First-principles data

SevenNet-l3i5 (machine-learned potential) predicts that ordered AlP0.5As0.5 (space group #156) has a formation energy of -0.57 eV per atom.
PBE predicts that V2TaNbO8 (space group #21) has a formation energy of -2.58 eV per atom.
PBEsol gives HfTi5N6 (space group #12) a formation energy of -1.94 eV per atom.
LDA gives NbWSn2S8 (space group Cm) (remark: doubtful: it includes the strain energy of another functional's geometry) a formation energy of -0.54 eV per atom.
PBE predicts that Sn2Si2Ge3C (space group Fmm2) has a formation energy of 0.26 eV per atom.
SevenNet-0 (machine-learned potential) predicts that ZnCd5S6 (space group #157) has a formation energy of -0.66 eV per atom.
r2SCAN gives ordered Sc0.5Al0.5N (space group #123) (remark: doubtful: it includes the strain energy of another functional's geometry) a formation energy of -1.65 eV per atom.
PBEsol predicts that AgMg2GaSe4 (space group #31) has a formation energy of -0.81 eV per atom.
SevenNet-0 (machine-learned potential) gives GePtS2Se2 (space group #10) (remark: doubtful: it includes the strain energy of another functional's geometry) a formation energy of -0.29 eV per atom.
LAK gives Sc2InAl3N6 (space group #157) (remark: doubtful: it includes the strain energy of another functional's geometry) a formation energy of -1.32 eV per atom.
PBE gives iron pyrite (FeS2) a formation energy of -0.52 eV per atom. As measured, it has a formation enthalpy of -178.2 kJ/mol (pyrite, 298.15 K).
MACE-MPA-0 (machine-learned potential) gives TaMoSe4 (space group Pmmn) (remark: doubtful: it includes the strain energy of another functional's geometry) a formation energy of -0.71 eV per atom.